Simulation summary

ordered YSc0.5In0.5N2 (P2/m) by r2SCAN => harmonic average of the effective mass of holes over crystal directions 0.452 m_0
ordered Hf0.5Zr0.5O2 (P2_1/c), shear strain of +2.25% between the [001] and [010] directions by PBE => harmonic average of the effective mass of holes over crystal directions 1.888 m_0